Computed values

gas-phase electron-impact dissociative ionization VH$_4$ + e⁻ → VH$_3$⁺ (rearranged) + H + 2e⁻ by B2GP-PLYP-D3(BJ)//ωB97X-D3(BJ) (remark: not checked against measurements) -> thermochemical reaction threshold ΔE(0 K) 8.33 eV
one manganese atom on an unsupported 1T-phase TiS$_2$ monolayer with one sulfur vacancy on the upper side by HSE06+rVV10 on r2SCAN+rVV10 geometries (remark: the same calculation in r2SCAN+rVV10 missed its lab check) -> transition-state energy for penetration relative to the free atom -0.88 eV, saddle-point energy for permeation through the sheet, relative to an adatom on the pristine sheet 2.05 eV
gas-phase reaction [ZrF4]2 → 2 ZrF4 by a collision-limit estimate on ωB97M(2)//PBE0-D3(BJ) (remark: not checked against measurements) -> common logarithm of an upper bound on the high-pressure-limit rate constant in s⁻¹ at 200 °C 6.6, common logarithm of an upper bound on the high-pressure-limit rate constant in s⁻¹ at 300 °C 8.5, common logarithm of an upper bound on the high-pressure-limit rate constant in s⁻¹ at 400 °C 9.9
amorphous In-Ga-O with In:Ga = 2:1, O atom (neighbours In at 2.13 Å (which has 6 O), In at 2.16 Å (6 O), In at 2.17 Å (6 O), In at 2.35 Å (6 O); 2.87 Å from the defect) at interstitial H (charge -1; as H on metal; nearest metals In at 1.8 Å, In at 2.2 Å, In at 2.5 Å, In at 3.0 Å and In at 3.2 Å) by r²SCAN (remark: such values missed their lab check; a learned potential made the glass; usually not the lowest form at this charge; includes a lasting rearrangement of the glass) -> C_Q(¹⁷O) 2.39 MHz, asymmetry parameter η of the electric field gradient tensor 0.86
amorphous In-Ga-Zn oxide (In:Ga:Zn = 1:3:2), O atom (bonded to 1 Ga and 2 Zn at 1.84 to 1.94 Å), defect-free, quenched sample 2 by r²SCAN (remark: such values missed their lab check; a learned potential made the glass) -> C_Q(¹⁷O) 3.83 MHz, asymmetry parameter η of the electric field gradient tensor 0.68
uncovered (0001) face of ruthenium, Hf atom (in C13H17HfO; bonded to O and 10 C, and to 2 Ru of the surface) of reacted Hf(MeCp)2Me(OMe) (split into C13H17HfO (on Ru) and CH3 (on Ru)), coverage 0.63 per nm² by RPBE ΔSCF on r2SCAN+rVV10 geometries (remark: not checked against measurements; other products may be lower; less sure for a transition metal in a compound) -> core-level Hf 4f7/2 binding-energy shift (relative to Hf bonded to O and 11 C in gaseous Hf(MeCp)2Me(OMe), after adding the adsorbate-free surface's work function) -0.10 eV
reaction MoCp(CO)2(NO)(g) + 4 H2O(g) → Mo(s) + 7 CO(g) + 13/2 H2(g) + 1/2 N2(g) by RPBE//rev-vdW-DF2 (remark: this method missed its lab check, putting depositions too far uphill) -> reaction energy without zero-point or thermal corrections 7.34 eV, reaction free energy at 200 °C with each gas at 1 bar -0.09 eV, reaction free energy at 300 °C with each gas at 1 bar -1.31 eV, reaction free energy at 400 °C with each gas at 1 bar -2.54 eV
reactant complex (RC) for the abstraction ScCl$_3$(g) + SiH$_3$(g) → ScCl$_2$(g) + SiH$_3$Cl(g), doublet by PBE0-D3(BJ)//ωB97X-D3(BJ) (remark: not checked against measurements) -> enthalpy minus the summed enthalpies of the isolated reactants, all at 298 K -52.9 kJ/mol